First-principles data

| crystal | functional | result |
|---|---|---|
| nearest-neighbor Cl_S–Cl_S pair on opposite sides of a free-standing 2H-MoS<sub>2</sub> monolayer | dielectric-dependent range-separated hybrid r²SCAN | q at E<sub>F</sub> = E<sub>VBM</sub> + E<sub>g</sub>/2 1 e; largest stable q (signed) 2 e; most negative thermodynamically stable charge -1 e |
| substitutional Ta on the W site with an adjacent H adatom in freestanding single-layer 2H-WS<sub>2</sub> | dielectric-dependent range-separated hybrid r²SCAN | q at E<sub>F</sub> = E<sub>VBM</sub> + E<sub>g</sub>/2 0.00 e; largest stable q (signed) 0.00 e; most negative thermodynamically stable charge -1 e |
| C substituting for Se in an isolated 2H-WSe<sub>2</sub> monolayer biaxially compressed by 2% | hybrid DFT (HSE06) | q at E<sub>F</sub> = E<sub>VBM</sub> + E<sub>g</sub>/2 0.00 e; largest stable q (signed) 0.00 e; most negative thermodynamically stable charge -1 e |
| W on N's site in free-standing monolayer h-BN | hybrid DFT (HSE06) | q at E<sub>F</sub> = E<sub>VBM</sub> + E<sub>g</sub>/2 0.00 e; largest stable q (signed) 1 e; most negative thermodynamically stable charge -1 e |
| in-plane O_Se + V_Se pair in a suspended 2H-MoSe<sub>2</sub> monolayer | rev-vdW-DF2 | q at E<sub>F</sub> = E<sub>VBM</sub> + E<sub>g</sub>/2 0.00 e |